First-principles data

The Ge<sub>Mg</sub> defect in MgO (Fm-3m) (charge 0, atom: Mg with 6 O at 2.01 to 2.11 Å, 4.3 Å from the defect) was studied in r2SCAN ΔSCF (remark: such values missed their lab check, which had only other elements; the frozen core may make Mg's shifts 10 to 20% too large), where its ΔE<sub>B</sub>(Mg 2p) relative to the perfect crystal equals -0.24 eV, its initial-state contribution to the Mg 2p core-level shift relative to the perfect crystal equals -0.15 eV and its final-state contribution to the Mg 2p core-level shift relative to the perfect crystal equals -0.09 eV.
The C<sub>Al</sub>-H<sub>i</sub> associate in α-Al<sub>2</sub>O<sub>3</sub> (charge +2, C1 symmetry, local vibrational mode: the 4th highest of 6, a bend or wag of H across its bond to O) was studied in r2SCAN meta-GGA (remark: may depend on the cell's size and k-points), where its Δω<sub>harm</sub> (H→D at the defect) equals -348.8 cm^-1, its ratio of harmonic wavenumbers before and after replacing the H atom in the defect with deuterium equals 1.361 and its ¹⁶O → ¹⁸O isotope shift of the harmonic frequency for an O atom 1.01 Å from the defect H atom equals -2.4 cm^-1.
Within r2SCAN+rVV10//rev-vdW-DF2, AlF(ads) on W(110) (remark: the same calculation in rev-vdW-DF2 missed its lab check on binding energies) is found to have a harmonic Gibbs free energy of adsorption at 10 Pa and 200 °C of -2.06 eV, a harmonic Gibbs free energy of adsorption at 10 Pa and 300 °C of -1.83 eV and a harmonic Gibbs free energy of adsorption at 10 Pa and 400 °C of -1.60 eV.
Within RPBE, As substituting for Si at the Σ5 (210)[001] symmetric tilt grain boundary in fluorite NiSi<sub>2</sub> (areal solute density 1/1.30 nm⁻²) (remark: not checked against measurements) is found to have a min E<sub>seg</sub> vs. substitutional solute in bulk NiSi<sub>2</sub> (E<sub>seg</sub> < 0: segregation favored) of -0.52 eV.